Calculations on Cd<sub>4</sub>SeTe<sub>3</sub> [Pmm2, orthorhombic] ((100) in-plane biaxial strain of -3%) with r2SCAN yield a V/N of 32.5 Å3/atom. Calculations on the zirconium vanadium oxide Zr<sub>3</sub>VO<sub>8</sub> [Pm-3m, cubic] (pressure: 4 GPa) with r2SCAN yield a V/N of 10.3 Å3/atom.